Simulation summary

Calculations on Na₃Tb₂DyTe₆ (C2/m) with r2SCAN+rVV10 yield a minimum dysprosium–tellurium bond distance d_min of 3.08 Å, a minimum terbium–tellurium bond distance d_min of 3.09 Å and a minimum sodium–tellurium bond distance d_min of 3.20 Å.
With hybrid DFT (HSE06), we obtain for PrPS (Pnma) (remark: 4f levels left out) a computed band gap E_g of 0.72 eV.
Calculations on TaNi2Cu (Pmmn) with DFT (r2SCAN) yield a reflectivity at 450 nm of 57 %, a reflectivity at 550 nm of 54 %, a reflectivity at 633 nm of 54 % and a reflectivity at 650 nm of 54 %.
With DFT (r2SCAN), we obtain for La₃Pd₄In₇ (C2/m) a 46 component of the elastic stiffness tensor in Voigt notation of 6.4 GPa.
With DFT (r2SCAN), we obtain for Cu₂NiGe (I4/mmm) an average Bader charge of Cu of 0.04 e, an average Bader charge of Ni of -0.12 e and an average Bader charge of Ge of 0.04 e.
Calculations on Bi₃O₂(PO₄)₂ (P1̄) with DFT (r2SCAN) yield a K/μ of 1.64, a longitudinal sound velocity v_L of 4.22 km/s, a transverse acoustic velocity of 2.45 km/s, a v_m of 2.72 km/s, a θ_D of 343 K and a κ_min of 0.91 W/(m·K).
Calculations on YbCo₂Al₈ (Pbam) with DFT (r2SCAN) yield a rigidity modulus of 78.7 GPa, an elastic modulus of 190 GPa, a lateral contraction ratio ν of 0.21, a crystal density of 4.88 g/cm³, a bulk modulus of elasticity of 109 GPa and a universal elastic anisotropy (A_U) of 0.06.
Calculations on RbTeS₃ (P1̄) with r2SCAN+rVV10 shifted to the HSE06 gap yield a computed absorption edge offset above E_g of 0.29 eV, a lowest photon energy with direct absorption coefficient α_dir ≥ 10 μm⁻¹ of 2.88 eV, a direct optical absorption coefficient α at λ = 589 nm of 0.00 per μm and a theoretical maximum power conversion efficiency of a 0.5 μm thick solar cell from direct absorption of 14.0 %.
With r2SCAN+U+rVV10, we obtain for K₂CdVCl₆ (Fm3̄m) a volume per atom of 25.7 Å³ per atom.
With r2SCAN+rVV10, we obtain for C₁₀H₁₄Cu₂I₂N₄Se₂ (P2₁/c) a bulk modulus of elasticity of 18.7 GPa.
Calculations on NpPt5Si (P4/mmm) with DFT (r2SCAN) yield a Np 6d PDOS per atom integrated over occupied states of 2.8, a normalized first moment of the occupied Np 6d projected density of states about E_F of -4.22 eV, a Np 5f PDOS per atom integrated over occupied states of 3.9, a normalized first moment of the occupied Np 5f projected density of states about E_F of -1.70 eV, a Pt 5d PDOS per atom integrated over occupied states of 8.9 and a normalized first moment of the occupied Pt 5d projected density of states about E_F of -3.89 eV.
Calculations on PbVI₄ (C2/m) with r2SCAN+U+rVV10 yield a local magnetic moment on V of 2.72 μB.